First-principles data

TiSi2 (space group Fddd), interstitial Cr
functional: PBEsol on r2SCAN geometries
remark: not checked against measurements
E_sol(Cr) vs. bulk Cr: 2.82 eV

hydrogenated amorphous silicon carbide (SiC:H) with 42% H (modelled as Si40C44H60), reaction Si-CH3 + CH3OH → Si-OCH3 + CH4 of one molecule with one Si-CH3 bond, at one 1.88 Å bond picked as typical, with the attacked Si bonded to 4 C, and the leaving C to 3 H and 1 Si at angles of 106°, 108° and 120° to the bond
functional: transition-state theory on r2SCAN+rVV10
remark: not checked against measurements; the glass is a bond-switching model; no tunnelling or back reaction
log10 of the attempt frequency in s⁻¹ at 900 °C, including the zero-point energy factor: 13.8

amorphous indium gallium zinc oxide with an atomic ratio of In:Ga:Zn = 1:1:4, O atom (bonded to 2 In and 2 Zn at 2.04 to 2.22 Å), sample 5, generated by quenching, no defect introduced
functional: HSE06 on r2SCAN geometries
remark: such values missed their lab check; a learned potential made the glass
oxygen-17 quadrupolar coupling C_Q: -2.94 MHz

breakup of surface-bound SiH(CH3)3 into adsorbed SiH(CH3)2 and CH3 fragments on the (110) face of molybdenum already carrying 2.9 (CH3)3CN per square nanometer, in-plane cell area 1.75 nm²
functional: rev-vdW-DF2
remark: this method missed its lab check on clean surfaces' barriers; only an estimate, as no saddle converged; the clean surface's cell may differ in width
change in transition-state energy from the clean surface, with both energies relative to the gas: 0.35 eV

TaH3I2 + AlH3 → TaH4I + AlH2I (gas-phase ligand exchange)
functional: collision-limit rate theory on r2SCAN-D4//ωB97X-D3(BJ)
remark: not checked against measurements; no saddle was found, and the real rate may be far lower; one step's saddle wasn't found in DFT; the pair may be trapped as a complex
upper bound on log10 k_HPL at 100 °C (k in cm³/molecule/s): -15.0
upper bound on log10 k_HPL at 200 °C (k in cm³/molecule/s): -13.6
upper bound on log10 k_HPL at 300 °C (k in cm³/molecule/s): -12.6
upper bound on log10 k_HPL at 400 °C (k in cm³/molecule/s): -12.0

amorphous In-Zn oxide (In:Zn = 1:5), Zn atom (with a share of the trapped electrons; neighbours O at 1.98, 2.00 and 2.18 Å; nearest metal Zn at 2.46 Å; 1.67 Å from the defect) at an O vacancy (charge 0; the missing O was bonded to 4 Zn; nearest metals Zn at 1.7 Å, Zn at 1.7 Å, Zn at 1.8 Å, Zn at 2.4 Å and Zn at 3.2 Å)
functional: HSE06 ΔSCF on r2SCAN geometries
remark: not checked against measurements; a learned potential made the glass
zinc 2p core-level binding energy minus its mean value in the film without defects: 0.27 eV

SiF3-SiF3 as a silicon cluster model, Si-Si bond oxidized by HO2⁻(aq), 3 addl. explicit H2O, 1 M etchant, alt. path (not lowest found), stepwise oxidation
functional: LC-ωPBE-D3(BJ)/SMD//B3LYP-D4
remark: this method missed its lab check
Gibbs energy of activation at 25 °C taken as the largest increase from the reactants or any preceding minimum: 56.0 kJ/mol

bare Ir(111), C atom (in C7H9; bonded to 2 H and 2 C) of the adsorbed product of the step Ru(EtCp)2 → Ru(EtCp)* + EtCp*, coverage 0.98 per nm²
functional: RPBE ΔSCF on r2SCAN+rVV10 geometries
remark: not checked against measurements; the product may have lower forms
core-level C 1s binding-energy shift (relative to C bonded to 2 H and 2 C in gaseous Ru(EtCp)2, after adding the adsorbate-free surface's work function): -0.35 eV

hydroxylated α-Al2O3(0001), with 15.3 bridging OH per nm², reaction O-H* + O-BCl2* → (O)2BCl* + HCl (later ligand exchange; following O-H* + BCl3 → O-BCl2* + HCl; the grafted B is bonded to one O of the surface), 1.37 nm² cell
functional: r2SCAN+rVV10
remark: not checked against measurements
reaction energy to the separated products at the best site found: -0.09 eV

monoclinic HfO2 (space group P21/c), Lu on Hf's site next to interstitial Cu, in its lowest form at each charge
functional: DD-r2SCAN
remark: the supercell may bias an open shell's anisotropy; not checked against measurements
lowest diagonal component of the elastic dipole tensor in its principal axes, for charge state +1 and a Fermi level at the valence band edge (positive if it swells the crystal): 7.0 eV
median eigenvalue of Pij for q = +1 and EF = Ev (positive = lattice expansion): 14.0 eV
largest principal value of the elastic dipole tensor in charge state +1 with the Fermi level at the VBM (positive for lattice expansion): 21.5 eV

c-In2O3, N_{i} defect, charge +2, spin 1/2, about C1 symmetry, nucleus: In with 5 O at 2.09 to 2.23 Å and 1 N at 2.29 Å, 2.29 Å from the atom with the most spin
functional: PBEsol on HSE06 geometries
¹¹⁵In nuclear quadrupole coupling constant: 121 MHz
Voronoi atomic spin population ρ: 0.007 electrons

reaction Ru(CH3)Cp(CO)2* → Ru(CH2)Cp(CO)2* + H* on Ru(0001) precovered with 10.1 O per nm², in-plane cell area 1.59 nm²
functional: harmonic transition-state theory on r2SCAN+rVV10//rev-vdW-DF2
remark: the same calculation in rev-vdW-DF2 missed its lab check on clean surfaces' barriers; may be too fast, as any rise to the separated fragments isn't counted
log10 k_fwd (s⁻¹) at 200 °C: -3.0
log10 k_fwd (s⁻¹) at 300 °C: 0.1
log10 k_fwd (s⁻¹) at 400 °C: 2.4

H-terminated Si(001)-(2×1) except at the reaction site, reaction Si2Cl6(g) → Si2Cl5* + Cl* (dissociative adsorption) at neighbouring atoms of two dimers in one row (bare Si and bare Si), A = 2.36 nm² per surface cell
functional: rev-vdW-DF2//r2SCAN+rVV10
remark: not checked against measurements
adsorption energy before reaction (negative if bound): -0.55 eV
reaction energy relative to the separated reactants: -2.78 eV

W(110), with half a layer of O in threefold hollows (2×1), C atom (in C2H5Zn; bonded to 2 H, C and Zn) of the adsorbed product of the step ZnEt2 → ZnEt* + Et*, coverage 0.88 per nm²
functional: r2SCAN on r2SCAN+rVV10 geometries
remark: the product may have lower forms
initial-state Bader charge of C (no core hole): -0.31 e
net Bader charge of the core-ionized carbon atom, core-hole charge included: -1.12 e
increase in the adsorbate's Bader electron population with the core hole (an overestimate of the charge transfer): 0.63

Al2O3 on the cation-terminated (001) face of In0.5Ga0.5As, As atom (bonded to 1 Si at 2.41 Å, 1 Ga at 2.61 Å and 2 In at 2.67 to 2.73 Å; bonded to the added Si; 1.9 Å into the In0.5Ga0.5As from the interface) at a Ga dangling bond (backed by two As and one O) with Si in place of the Ga (charge +2; 0.9 Å into the In0.5Ga0.5As from the interface) in a stack
functional: HSE06
remark: one small model of the interface; the alloy is an ordered stand-in; includes a wider rearrangement of the stack; the defect has rebonded away from its first site
q_As (IAO, ground state): -0.23 e

freestanding (100)-oriented cubic fluorite CeO2 (Fm-3m) film 6 cation layers thick, with 1 NH in place of 1 O per face in a 29 Å² surface unit cell
functional: LDA on r2SCAN+rVV10 geometries
remark: not checked against measurements
specific surface energy (mean of both faces, relative to the crystal and free NH3 and H2O at 0 K): 2.53 J/m2
energy relative to the bulk cubic (fluorite, Fm-3m) phase and free NH3 and H2O at 0 K: 774.7 meV per cation
total-energy change per substitution of NH for O on the bare film, with uptake of NH3 and release of H2O (negative when energetically favoured): 1.132 eV